Calculated properties

Within PBEsol, RbLiCdO₂ (#156) is found to have a volume of 15 A^3/atom.
MoAlC (#129) (in the unit cell of NbAlC) was studied in PBEsol+DMFT, where its highest long-lived on-site d-electron moment in the paramagnetic (PM) phase equals 0.096 Bohr magnetons, its largest equal-time local magnetic moment of any d shell equals 1.748 Bohr magnetons and its quasiparticle mass renormalisation equals 1.081.
Within r2SCAN, MgMnPt₂ (#47) is found to have a volume of 15 A^3/atom.
Within r2SCAN+rVV10, BaSb₂Te₄ (#166) is found to have a mh* (harmonic average over directions) of 0.246 m0.
MgHg₃S₂Te₂ (#160) was studied in LDA, where its theoretical energy gap equals 0.0 eV.
Within r2SCAN+SOC, Sc₂Zr₂CoNiZn₂ (#107) (at a pressure of 2 GPa) is found to have a volume of 17 A^3/atom.
Within PBEsol, Al₅As₄Sb (#82) (uniaxially strained by +0.8% along [001]) is found to have a volume of 24 A^3/atom.
MgCuAl (#74) was studied in vdW-DF2, where its volume equals 17 A^3/atom.